First-principles data

Ga₄As₃N in Pm-3m, cubic by BLYP (remark: doubtful: it includes the strain energy of another functional's geometry) → energy of mixing ΔE_mix (reference states: GaN and GaAs, both in space group Fm-3m) 296.3 meV per atom